First-principles data

Ga2Al3N5 in No. 12, (1 0 0) facet, film thickness 9.8 Å / HSE06 / CBM depth below vacuum: 2.30 eV
CaTiN2 in No. 59, (1 0 0) facet, film thickness 5.4 Å / r2SCAN+rVV10 / CBM depth below vacuum: 1.88 eV
BaTiF6 in R-3m, (11-20) surface, 3.7 Å film / HSE06 / CBM depth below vacuum: 3.39 eV
Hg2Zn3Se5 in Imm2, (100) surface, 8.2 Å film / r2SCAN / CBM depth below vacuum: 4.27 eV
KTlSe2 in No. 140, (1 0 1) facet, film thickness 13.2 Å / HSE06 / CBM depth below vacuum: 3.37 eV
CaZnGe in No. 194, (11-20) facet, film thickness 8.5 Å / r2SCAN+rVV10 / CBM depth below vacuum: 3.39 eV
B2NP in Pmc21, (110) surface, 10.0 Å film / PBEsol / CBM depth below vacuum: 4.27 eV
SnZnSSe in P3m1, sheet, 3 layers / LDA (remark: doubtful) / CBM depth below vacuum: 4.25 eV
Fr2SnI4 in No. 139, (1 0 0) facet, film thickness 12.3 Å / HSE06 / CBM depth below vacuum: 3.16 eV
spinel MnO2, (0 0 1) facet, film thickness 6.0 Å / r2SCAN+rVV10 (remark: not the ground state) / CBM depth below vacuum: 5.34 eV [expt.: MnO2 (β, P42/mnm): electron affinity = 5.29 eV (pyrolytic, high vacuum after heat treatment)]
Ruddlesden-Popper Rb3Cd2Cl7, (0 0 1) facet, film thickness 13.1 Å / vdW-DF3-opt1 / CBM depth below vacuum: 3.73 eV
SnGe4Si in No. 119, (1 0 0) facet, H-capped slab of thickness 6.1 Å / HSE06 / CBM depth below vacuum: 3.03 eV
MgZn2S2Se in No. 44, (1 0 0) facet, film thickness 3.9 Å / BEEF-vdW / CBM depth below vacuum: 3.63 eV
SrO3 in No. 41, (1 0 0) facet, film thickness 17.6 Å / HSE06 / CBM depth below vacuum: 0.80 eV
Ni2Ge3O8 in No. 12, (1 1 0) facet, film thickness 14.6 Å / HSE06 / CBM depth below vacuum: 4.11 eV
Ag2S3 in No. 43, (1 0 0) facet, film thickness 12.0 Å / r2SCAN / CBM depth below vacuum: 4.35 eV
Pb4SnSSe4 in No. 87, (1 0 0) facet, film thickness 14.3 Å / PBEsol / CBM depth below vacuum: 4.15 eV
WSb2S in C2/m, (010) surface, 4.8 Å film / HSE06 / CBM depth below vacuum: 3.59 eV
BiSF, nanosheet / LAK (remark: doubtful) / CBM depth below vacuum: 4.89 eV
Rb2CdZn2S4 in No. 12, (0 1 0) facet, film thickness 3.9 Å / LDA / CBM depth below vacuum: 1.90 eV
Ga4GeSb2Te in No. 121, (1 0 0) facet, film thickness 12.1 Å / LDA / CBM depth below vacuum: 4.01 eV
In4AlN5 in No. 119, (1 0 0) facet, film thickness 5.1 Å / HSE12 (remark: doubtful: the cells may differ in a second way, such as a distortion that only some of them made, so their differences needn't come from the stated change) / CBM depth below vacuum: 4.20 eV
Mg2C3 in C2/m, (100) surface, 9.3 Å film / PBEsol / CBM depth below vacuum: 3.28 eV
Sr2ZrSnO6 in No. 14, (0 1 0) facet, film thickness 5.8 Å / PBEsol / CBM depth below vacuum: 2.21 eV
In4GaAs5 in I-4m2, (100) surface, 8.5 Å film / HISS / CBM depth below vacuum: 3.81 eV
HfSeH2 in No. 166, nanosheet, number of layers: 3 / HSE06+D3 / CBM depth below vacuum: 4.59 eV
BaMgBiH in No. 156, (11-20) facet, film thickness 7.2 Å / PBEsol / CBM depth below vacuum: 3.07 eV
B4CO4 in I-4, (110) surface, 4.0 Å film / LDA / CBM depth below vacuum: 4.24 eV
IrCuO4 in No. 109, (1 1 0) facet, film thickness 8.8 Å / HISS (remark: doubtful) / CBM depth below vacuum: 7.35 eV
Ag2AlF5, thin (010)-oriented layer, thickness ≈ 14 Å, indices referred to the ordered cell / HSEsol / CBM depth below vacuum: 5.41 eV
In3GaSe4 in No. 8, nanosheet, number of layers: 2 / r2SCAN+D3(BJ) (remark: doubtful) / CBM depth below vacuum: 4.24 eV
GaAlP2 in No. 11, (0 0 1) facet, film thickness 12.9 Å / HSE06 / CBM depth below vacuum: 3.61 eV